First-principles data

- ZnCdGa₂O₅ in R3m, no. 160, superlattice period 1 + 1: DFT (r2SCAN) V/N 11.8 Å³ per atom
- RbScSeS in Pc, no. 7, superlattice period 2 + 2: DFT (PBEsol) (remark: doubtful) directional harmonic mean hole mass ⟨1/m_h*⟩⁻¹ 0.491 m_e
- In2GaAlSb2As2 in Cm, 2 + 2 superlattice: DFT (r2SCAN) mean nearest-neighbour (NN) distance of antimony for a coordination number of 4 2.732 Å, mean nearest-neighbour (NN) distance of arsenic for a coordination number of 4 2.577 Å
- In₂Ag₃Au₃Sb₂ in Pmm2, no. 25, superlattice period 1 + 1: DFT (r2SCAN) volumetric mass density 10.82 g/cm³, mean NN distance 2.858 Å, a-axis lattice constant 3.711 Å, cell length b 5.792 Å, lattice constant c 9.910 Å, mean nearest-neighbour (NN) distance of gold for a coordination number of 9 2.927 Å
- ordered Na₀.₅Li₀.₅TiS₂ in P2₁/m, no. 11, superlattice period 2 + 2: SevenNet-l3i5 (machine-learned potential) V/N 17.3 Å³ per atom
- ordered NbSe₀.₅S₀.₅ in Pmm2, no. 25, superlattice period 3 + 3: DFT (r2SCAN) mean nearest-neighbour (NN) distance of selenium for a coordination number of 6 2.627 Å
- FeCo₂Zn in Fm3̄m, no. 225: DFT-LDA density of states N(E) averaged over approximately E_F ± 0.4 eV 0.806 states/eV per atom, DOS spin polarization near E_F -13.19 %, maximum site-projected spin moment 2.530 μB, magneto-crystalline anisotropy energy per atom (positive values indicate an easy axis) 0.000 meV per atom, K_u 0.000 MJ/m³, orbital moment of the most magnetic element 0.049 μB
- Zr₂Ti₂Ag in Cmme, no. 67, superlattice period 2 + 2: r²SCAN+D3(BJ) V/N 19.2 Å³ per atom
- MgGa2Se4 in P-42m: DFT (PBEsol) (remark: doubtful) directional harmonic mean hole mass ⟨1/m_h*⟩⁻¹ 0.815 m_e
- Ba₂Ir₃Pt in R3̄m, no. 166: SOGGA E_form -0.20 eV per atom
- WMoAsPBr₂ in P3m1, no. 156, superlattice period 1 + 1: rev-vdW-DF2 V/N 19.8 Å³ per atom
- AgIn₃SbAsSe₂ in Pmm2, no. 25, superlattice period 1 + 1: DFT (r2SCAN) calculated band gap 0.00 eV
- ordered CaPd₂Sn₀.₅Ge₀.₅Si in P4mm, no. 99, superlattice period 1 + 1: MACE-MPA-0 (machine-learned potential) Voigt–Reuss–Hill shear modulus 27.50 GPa, Hill-averaged Young's modulus 74.32 GPa, Poisson's ratio (Hill) 0.351, longitudinal sound velocity v_l (polycrystalline) 4.298 km/s, polycrystalline shear wave velocity 2.058 km/s, θ_D^el 257.0 K
- Co₆NiPt in P4/mmm, no. 123, superlattice period 2 + 2: DFT (PBEsol) volumetric mass density 11.33 g/cm³, mean NN distance 2.452 Å, a-axis lattice constant 2.541 Å, lattice constant c 27.56 Å, mean nearest-neighbour (NN) distance of nickel for a coordination number of 12 2.487 Å, mean nearest-neighbour (NN) distance of platinum for a coordination number of 12 2.599 Å
- TaFe₄Zn in F4̄3m, no. 216: DFT (PBEsol) density of states N(E) averaged over approximately E_F ± 0.4 eV 0.808 states/eV per atom, DOS spin polarization near E_F -9.13 %, maximum site-projected spin moment 1.531 μB, magneto-crystalline anisotropy energy per atom (positive values indicate an easy axis) 0.000 meV per atom, K_u 0.000 MJ/m³, orbital moment of the most magnetic element 0.052 μB
- BeGa₂Te₄ in I4̄, no. 82: hybrid DFT (HSE06) calculated band gap 1.62 eV